DFT results

| formula | symmetry | system | theory | remark | result |
|---|---|---|---|---|---|
| PtAl2 | Fm-3m | free-standing 1.08 nm thick (100) film, 7 atomic layers, both faces Al-terminated, 300 K, current along [011] | PBEsol on rescaled r²SCAN geometries | not checked against measurements | ballistic conductance per unit width G/W 9.87 G₀/nm; ballistic conductance normalised to cross-sectional area 0.707 ×10¹⁵ S/m²; ballistic conductance per unit area relative to bulk 0.795; electrical conductivity normalized to the bulk value for the same constant relaxation time 0.656 |
| CuAl2 | I4/mcm | free-standing 1.12 nm thick (101) film, 18 atomic layers, both faces Al-terminated and cut 0.34 Å above the next Cu layer, with 4.3 Cl atoms/nm² adsorbed in an ordered layer on the top face, 300 K, current along [010] | RPBE on rescaled r²SCAN geometries | not checked against measurements | width-normalized ballistic conductance at ΔE$_{F}$ = -0.2 eV 8.55 G₀/nm; width-normalized ballistic conductance at ΔE$_{F}$ = -0.1 eV 7.81 G₀/nm; width-normalized ballistic conductance at ΔE$_{F}$ = +0.1 eV 7.22 G₀/nm; width-normalized ballistic conductance at ΔE$_{F}$ = +0.2 eV 7.31 G₀/nm |